Calculated properties

monoclinic zirconium(IV) oxide (space group P2_1/c), nearest-neighbor H_i–C_O pair | DFT (r2SCAN) (remark: C_O–H_i(+5) may not be converged) | metastable (6+/5+) level relative to the valence band maximum 0.79 eV | metastable (5+/4+) level relative to the valence band maximum 1.75 eV